Calculations on NiCuAl(110) surface [I4mm] (12.3 Å slab) with r2SCAN (remark: doubtful: it includes the strain energy of another functional's geometry) yield a γ_surf of 1.6 J/m2.

With PBEsol, we obtain for Y2CoAgBi2(11-20) surface [R3m] (7.0 Å slab) a γ_surf of 1.1 J/m2.

With PET-OMAD-S (machine-learned potential), we obtain for B33 HfNi(010) surface (4.9 Å slab) a γ_surf of 1.6 J/m2.

With PET-MAD-S 1.6 (machine-learned potential), we obtain for PbCdSeTe(11-20) surface [R3m] (4.4 Å slab) a γ_surf of 0.2 J/m2.

Calculations on Nb3Te4(0001) surface [P6_3/m] (9.0 Å slab) with PW91 (remark: doubtful: it includes the strain energy of another functional's geometry) yield a γ_surf of 0.9 J/m2.

With AM05, we obtain for the (110) surface of TaMo2 [Fmmm] (5.3 Å film) (remark: doubtful: it includes the strain energy of another functional's geometry) a γ_surf of 3.4 J/m2.

Calculations on the (11-20) surface of InAl2P3 [P3m1] (8.0 Å film) with PBE yield a γ_surf of 0.7 J/m2.

Calculations on the (010) surface of WP2 [Cmc21] (16.8 Å film) with LDA (remark: doubtful: it includes the strain energy of another functional's geometry) yield a γ_surf of 1.8 J/m2.